With DFT-r2SCAN, we obtain for a neutral Mo-on-Zr antisite (site 2 of 2) in Zr3Nb2MoN6 in P-6m2 (48-atom cell, from the pure elements) an E_f of 2.29 eV.
Calculations on the neutral V_{Ga} defect (site 2 of 3) in ordered In₀.₆₂₅Ga₀.₃₇₅Se₀.₅S₀.₅ in No. 156 (48 atoms per supercell, pure elements as reference) with DFT (LDA) (remark: doubtful: it includes the strain energy of another functional's geometry) yield an E_f of 3.17 eV.
With PET-OMAD-S (machine-learned potential), we obtain for the neutral V_{Ti} defect in TiRh₂Pd in No. 123 (32 atoms per supercell, pure elements as reference) an E_f of 4.38 eV.
With DFT-r2SCAN, we obtain for the neutral Nᵢ defect in Nb₂Ti₃C₅ in No. 166 (40 atoms per supercell, pure elements as reference) an E_f of 3.46 eV.
Calculations on a neutral Ta-on-Zr antisite in ZrTa2N4 in Cmcm (42-atom cell, from the pure elements) with DFT-PBEsol yield an E_f of 1.78 eV.
With vdW-DF3-opt1, we obtain for the neutral Ru_{Ta} defect in TaRu₅ in No. 15 (36-atom supercell, Ru-rich conditions) (remark: doubtful: it includes the strain energy of another functional's geometry) an E_f of 0.43 eV.
Calculations on the neutral Ir_{Ni} defect (next to 4 Co, 4 Ir and 4 Ni) in MoIrCo₃Ni₃ in No. 115 (32 atoms per supercell, pure elements as reference) with r²SCAN+rVV10 yield an E_f of -0.07 eV.
With DFT-PBEsol, we obtain for the neutral At_{Ag} defect in Ca₂AgO₆At in No. 146 (40 atoms per supercell, pure elements as reference) an E_f of -1.83 eV.
Calculations on a neutral Ti vacancy (13-fold site) in Ti3Ni4Si4 in C2/m (33-atom cell, from the pure elements) with DFT-HSE06 (remark: doubtful: it includes the strain energy of another functional's geometry) yield an E_f of 4.00 eV.
Calculations on a neutral Cd vacancy in Cd3Sn3WO12 in R3 (38-atom cell, from the pure elements) with vdW-DF2 (remark: doubtful: it includes the strain energy of another functional's geometry) yield an E_f of 5.35 eV.
Calculations on a neutral C vacancy (site 1 of 6) in Al4Hf2ZrC6 in R3m (52-atom cell, from the pure elements) with DFT-r2SCAN yield an E_f of 2.15 eV.
Calculations on the neutral S_{Sn} defect in ZrSnS₂Te₂ in No. 164 (24 atoms per supercell, pure elements as reference) with r²SCAN+D3(BJ) yield an E_f of 1.11 eV.
Calculations on the neutral V_{S} defect (site 3 of 3) in Gd₃CuSnS₇ in No. 173 (24 atoms per supercell, pure elements as reference) with MACE-MPA-0+D3(BJ) (machine-learned potential) yield an E_f of 3.85 eV.
Calculations on the neutral Hᵢ defect in Ta₂V₂CN₃ in No. 156 (32 atoms per supercell, pure elements as reference) with r²SCAN+D3(BJ) yield an E_f of -0.38 eV.
With DFT-HSE06, we obtain for the neutral Pt_{Al} defect in PtCuAl₂ in No. 225 (32 atoms per supercell, pure elements as reference) (remark: doubtful: it includes the strain energy of another functional's geometry) an E_f of 0.06 eV.
With DFT-r2SCAN, we obtain for a neutral Se vacancy in Cd4SeTe3 in P-4m2 (32-atom cell, from the pure elements) (remark: doubtful: it includes the strain energy of another functional's geometry) an E_f of 2.77 eV.
With r²SCAN+SOC, we obtain for a neutral Sr vacancy in Sr2Au4InGa3 in P-4m2 (30-atom cell, from the pure elements) (remark: doubtful: it includes the strain energy of another functional's geometry) an E_f of 3.56 eV.
Calculations on the neutral Geᵢ defect in MgVGe in No. 129 (24 atoms per supercell, pure elements as reference) with DFT-PBEsol yield an E_f of 2.51 eV.
With r²SCAN+D4, we obtain for the neutral Zn_{Se} defect (next to 4 Zn) in ordered Hg₀.₅Zn₀.₅Se₀.₇₅Te₀.₂₅ in No. 115 (32 atoms per supercell, pure elements as reference) an E_f of 4.24 eV.
With DFT-PBEsol, we obtain for the neutral V_{Mo} defect (site 1 of 2) in ordered W₀.₂Mo₀.₈N in No. 187 (40 atoms per supercell, pure elements as reference) an E_f of -0.01 eV.
With rVV10, we obtain for the neutral Oᵢ defect in Sn₃PtS₅Te₃ in No. 8 (24 atoms per supercell, pure elements as reference) an E_f of -1.40 eV.
With DFT-PBEsol, we obtain for a neutral In vacancy (12-fold site) in Ca3Zn8In3 in C2/m (28-atom cell, from the pure elements) (remark: doubtful) an E_f of 1.38 eV.
With DFT (LDA), we obtain for the neutral V_{N} defect in Ti₆N in No. 162 (28-atom supercell, N-rich conditions) (remark: doubtful: it includes the strain energy of another functional's geometry) an E_f of 5.04 eV.
With DFT (LDA), we obtain for the neutral La_{Ca} defect in CaLa₃Se₄ in No. 221 (32 atoms per supercell, pure elements as reference) an E_f of -0.08 eV.